First-principles data

At the PBEsol on HSE06 geometries level, a nearest-neighbor Pt_Si–N_Si pair in diamond cubic silicon (charge 0, spin 1/2, about C1 symmetry, nucleus: Si with 4 Si at 2.35 to 2.37 Å, 3.83 Å from the atom with the most spin) (remark: this charge is never the stable one) shows a spin density integrated over the atom's Voronoi cell of 0.040 electrons.
According to r2SCAN on HSE06 geometries, a nearest-neighbor P_C–N_C pair in 4H-silicon carbide (space group P6_3mc) (4H polytype, charge +1, spin 1/2, on the hexagonal site of C and the hexagonal site of C, about C1 symmetry, nucleus: P with 4 Si at 2.15 to 2.20 Å, part of the defect, 2.2 Å from the atom with the most spin) (remark: sensitive to the k-mesh) has a spin density integrated over the atom's Voronoi cell of 0.015 electrons.